At the harmonic transition-state theory on optB88-vdW//rev-vdW-DF2 level, the reaction SiHCl3* → SiCl3* + H* on Si-terminated tetragonal MoSi2(112) precovered with 4.0 N(CH3)2 per nm² (1.24 nm² cell) (remark: the same calculation in rev-vdW-DF2 missed its lab check on clean surfaces' barriers; the barrier may be too low, as DFT didn't follow the whole path; may be too fast, as any rise to the separated fragments isn't counted) shows a log10 of the forward rate coefficient in s⁻¹ at 200 °C of 3.2, a log10 of the forward rate coefficient in s⁻¹ at 300 °C of 4.8, a log10 of the forward rate coefficient in s⁻¹ at 400 °C of 6.0 and a decadic logarithm of the reactive sticking coefficient at 300 °C in the absence of blocking by the layer of -7.6.
According to DFT-r2SCAN, an O atom (bonded to 1 In and 2 Ga; 2.63 Å from the defect) at an O vacancy holding one H (charge +1; as H on metal; the missing O was bonded to 3 In and 1 Ga; nearest metals Ga at 1.9 Å, In at 2.3 Å, In at 2.6 Å, In at 2.7 Å and Ga at 3.6 Å) in amorphous InGaO_x (In/Ga = 1/1) (remark: such values missed their lab check; a learned potential made the glass) has a ¹⁷O quadrupolar coupling constant C_Q of 4.50 MHz and a quadrupole asymmetry parameter η of 0.31.
According to DFT-r2SCAN, an O atom (neighbours Zn at 1.84 Å (which has 4 O), Zn at 1.88 Å (4 O), Zn at 1.89 Å (4 O); 3.08 Å from the defect) at an O vacancy holding two H (charge 0; as two H on metals; the missing O was bonded to 4 Zn; nearest metals Zn at 2.0 Å, Zn at 2.1 Å, Zn at 2.4 Å, Zn at 2.8 Å and Zn at 2.9 Å) in amorphous Ga-Zn oxide (Ga:Zn = 1:5) (remark: not checked against measurements; a learned potential made the glass; includes a lasting rearrangement of the glass; with the core hole its sign may differ) has a ΔE$_{B}$(O 1s, initial state) with respect to the pristine-film O average of -0.86 eV and a change in the atom's initial-state O 1s binding energy on introducing the defect of -0.77 eV.
At the ωB97M-V//ωB97X-D3(BJ) level, the protonolysis reaction VCl$_{4}$ + (CH$_{3}$)$_{3}$CNH$_{2}$ → V((CH$_{3}$)$_{3}$CNH)Cl$_{3}$ + HCl in the gas phase (remark: this method missed its lab check on activation energies) shows a doublet TS enthalpy relative to isolated reactants (T = 298 K) of 36.2 kJ mol⁻¹.